DFT results

| formula | symmetry | system | theory | result | expt. |
|---|---|---|---|---|---|
| ZrHg | No. 123 | - | r2SCAN | density 11.35 g/cm³; E$_{compound}$ − E$_{competing}$ phases -50 meV/atom; electronic density of states at the Fermi level N(E$_F$) 0.55 per eV per atom | - |
| Gd$_2$Ni$_3$Si | No. 194 | - | r²SCAN+rVV10 | E$_{form}$ -0.56 eV per atom | - |
| MnSn2 | I4/mcm | double counting: fixed, kelvin: 600 | r²SCAN+DMFT at 600 K with a fixed double counting, paramagnetic | DMFT-calculated electronic gap of the paramagnet 0.0 eV; maximum persistent local moment μ$_{loc}$ (one Cartesian component, paramagnetic DMFT) 2.83 Bohr magnetons; maximum root-mean-square z component of the instantaneous local moment in DMFT 3.18 Bohr magnetons | - |
| Fe$_2$CoSi | No. 129 | (100)-oriented surface | r2SCAN | γ$_{surf}$ 2.33 J/m2 | - |
| C$_4$H$_{10}$N$_2$S | No. 14 | - | r²SCAN+rVV10 | calculated E$_{gap}$ 4.14 eV | - |
| Y$_9$Ga$_5$S$_{21}$ | No. 146 | - | HSE06 | calculated E$_{gap}$ 2.63 eV | - |
| Ag3Ge5P6 | I-43m | - | an optimally tuned hybrid with spin-orbit coupling | calculated E$_{gap}$ 0.82 eV | band gap = 0.76 eV (single crystal, p-type) |
| ZrNb$_3$C | No. 62 | face: (1 0 1), rich: C | LDA | surface energy of the most stable (101) termination in the C-rich limit 2.21 J/m2; work function of the energetically preferred (101) termination in the carbon-rich limit 3.82 eV | - |